When a Sb substitutional on Zn in zinc metastannate (space group #161) (1/8 substitution) is calculated with PBE+D3(BJ) (remark: doubtful: it includes the strain energy of another functional's geometry), the substitutional energy is 2.48 eV.
We ran PBEsol+D3 on an isolated sheet of BiSbSe₂Te (space group #12) (2-layer) and found that its EA is 4.63 eV.
We ran DFT-HSE06 on the (100) facet of GaAl₄Sb₅ (space group #44) (8.7-Å-thick slab) and found that its E_vac − E_VBM is 5.24 eV.
When Zn₄Se₂TeS (space group #121) is calculated with Stillinger-Weber (force field), the average volume per atom is 23.5 A^3/atom.
We ran DFT-PBEsol on a neutral missing P atom (site 4 of 5) in In₂Al₃P₅ (space group #8) (30-atom cell, chemical potentials of the pure elements) and found that its defect formation enthalpy ΔHf is 2.23 eV.
When an isolated sheet of Ge₂Sc₂S₅ (space group #164) (2-layer) is calculated with rev-vdW-DF2, the E_vac − E_VBM is 6.19 eV.
When rock-salt calcium selenide (space group #225) is calculated with DFT-PBEsol, the hole effective mass mh* harmonically averaged over directions is 0.372 m_e, the VRH shear modulus G is 34.69 GPa, the polycrystalline Young's modulus (Hill) is 85.16 GPa, the elastic constant C11 is 118.6 GPa, the elastic constant C12 is 18.83 GPa and the elastic constant C44 is 27.10 GPa.
We ran RPBE on Cs2AgInBr2Cl4 (space group I4/mmm) and found that its hole effective mass mh* harmonically averaged over directions is 0.733 m_e and its highest Γ-point phonon frequency of the simulation cell is 219.9 cm⁻¹.
When the (010) facet of VCoCu (space group #44) (14.0-Å-thick slab) is calculated with DFT-PBEsol, the surface energy γ is 3.10 J/m2.
We ran LAK on an isolated sheet of GST124 (remark: doubtful) and found that its EA is 4.46 eV.
We ran PBE+D3(BJ) on HfTiSSe₃ (space group #156) and found that its lattice constant a is 3.577 Å and its unit-cell edge length c is 11.75 Å.
We ran DFT-PBEsol on Sb₄Se₃Te₃ (space group #12) (remark: without LO-TO splitting) and found that its ω_max(Γ) is 186 cm⁻¹.
When the (110) facet of Mo₂CoNi (space group #47) (8.6-Å-thick slab) is calculated with DFT-PBEsol, the vacuum work function is 5.02 eV.
When a Sn substitutional on Si in TiGeSi (space group #22) (1/12 substitution) is calculated with DFT-r2SCAN, the substitutional energy is 0.91 eV.
We ran DFT-PBE on Ba₃CaRu₂O₉ (space group #164) (remark: doubtful) and found that its DOS near EF (about ±0.4 eV) is 0.559 states/eV per atom.
We ran DFT-r2SCAN on Cd₂HgZn₂Te₅ (space group #8) and found that its hole effective mass mh* harmonically averaged over directions is 0.192 m_e and its excess enthalpy over a mechanical mixture of Imm2 Cd₃Zn₂Te₅ and Imm2 Hg₃Zn₂Te₅ is 0.875 meV/atom.
When a Se substitutional on I in Sr₂H₃I (space group #164) (1/4 substitution) is calculated with DFT-PBE (remark: doubtful: the moment doesn't fit the electron count, so bands are partly filled on this k-mesh), the total magnetization of the cell is 0.552 Bohr magnetons and the highest spin magnetic moment among all atomic sites is 0.036 Bohr magnetons.
We ran DFT-PBE on a Pb substitutional on Al (site 3 of 3) in Al₅BN₆ (space group #146) (1/20 substitution) and found that its total magnetization of the cell is 0.943 Bohr magnetons and its highest spin magnetic moment among all atomic sites is 0.157 Bohr magnetons.
We ran DFT-PBE on neutral interstitial O in LaYTa₂O₈ (space group #3) (24-atom cell, chemical potentials of the pure elements) (remark: doubtful: it includes the strain energy of another functional's geometry) and found that its defect formation enthalpy ΔHf is 1.60 eV.
We ran DFT-PBE on the (100) surface of Ga2InPAs2 (space group I-4m2) (8.1 Å film) and found that its EA is 4.00 eV.
We ran RPBE on neutral interstitial Al in Al₃AsSb₂ (space group #115) (24-atom supercell) (remark: doubtful) and found that its total magnetization of the cell is 0.000 Bohr magnetons and its highest spin magnetic moment among all atomic sites is 0.000 Bohr magnetons.
We ran AM05 on TiVSi₄ (space group #38) and found that its DOS near EF (about ±0.2 eV) is 0.531 states/eV per atom.
When a Te substitutional on Sb in antiperovskite Ca₃NSb (1/7 substitution) is calculated with DFT-PBE, the lattice constant a is 4.872 Å, the mean dopant–neighbour distance over the 12 closest atoms is 3.490 Å and the per-atom volume change ΔV/V0 is -0.076 %.
When Mn₂P₂As₃Br₂Cl (space group #8) is calculated with vdW-DF-cx, the net spin moment is 0.87 μB per atom.
When neutral H at an interstitial site in zinc(II) oxide (space group #136) (32-atom supercell) is calculated with DFT-PBE, the largest host-atom relaxation distance is 0.906 Å.
We ran AM05 on a film, in (110) orientation, of MnCoPtNi (film thickness ~8 Å, plane indexed on the ordered lattice, W replacing the outermost Mn atoms) and found that its net spin moment is 0.75 μB per atom.
We ran WC on CoAg (space group #187) (remark: doubtful: it includes the strain energy of another functional's geometry) and found that its enthalpy of formation is 0.50 eV/atom.
We ran DFT-HSE06 on the (11-20) facet of CdHgSTe (space group #160) (6.6-Å-thick slab) and found that its EA is 4.06 eV.
We ran RPBE on a film, in (100) orientation, of Fe₂Co₅ (approximately 8 Å thick, {310} in cubic notation) and found that its DOS near EF (about ±0.2 eV) is 1.186 states/eV per atom, its spin polarization around the Fermi energy is -72.93 % and its highest spin magnetic moment among all atomic sites is 2.998 Bohr magnetons.
We ran r2SCANh on HfZr₂TiO₈ (space group #65) and found that its theoretical largest energy gap near the Fermi level is 3.884 eV and its theoretical HOMO-LUMO energy gap ΔEHL is 3.884 eV.
We ran DFT-PBEsol on an isolated sheet of W₂Mo₂Se₃STe₄ (remark: doubtful: it includes the strain energy of another functional's geometry) and found that its ΔE_mix vs. isostructural 2D WMoS₂Te₂ and 2D WMoSe₂Te₂ is -1.291 meV/atom.
We ran DFT (LDA) on GeSn2SiO8 (space group Pmmm) and found that its average volume per atom is 10.0 A^3/atom.